Crystal  System  Functional  Remark  Result
SiI2OCH(CH2N(CH3)2)(CH3)_ad → dmap_ad + SiI2_ad at the (111) surface of NiSi2 (Si-terminated)  dmap: 1-dimethylamino-2-propoxide  harmonic transition-state theory on optB88-vdW//rev-vdW-DF2  the same calculation in rev-vdW-DF2 missed its lab check on barriers; the saddle has no imaginary mode on a rigid slab; a reactant or product has no intact minimum  200 °C forward rate constant, log10(k/s⁻¹) 4.9; 300 °C forward rate constant, log10(k/s⁻¹) 6.2; 400 °C forward rate constant, log10(k/s⁻¹) 7.2
CHOH(ads) → CH(ads) + OH(ads) on CoSi2(111) with Si termination  -  harmonic transition-state theory on r2SCAN+rVV10//rev-vdW-DF2  the same calculation in rev-vdW-DF2 missed its lab check on barriers  200 °C forward rate constant, log10(k/s⁻¹) 7.5; 300 °C forward rate constant, log10(k/s⁻¹) 8.4; 400 °C forward rate constant, log10(k/s⁻¹) 9.0; base-10 logarithm of the per-site reverse rate constant in s⁻¹ at 300 °C and unit coverages 3.0